Calculated properties

## a-InGaZnO4 (cooled at 3 K/ps) with interstitial H, 168-atom model no. 2, EF = E_CBM, chemical potential from ½H2
r2SCAN results
remark: a learned potential made the glass; not checked against measurements
lowest defect formation energy over all sites, charge state +1: -1.14 eV
defect formation energy at the lowest-energy site (q = -1, only the hydride counted for q = -1): 1.09 eV
formation energy E_f at the most favorable site for OH with two neighboring trapped electrons at charge -1: 0.67 eV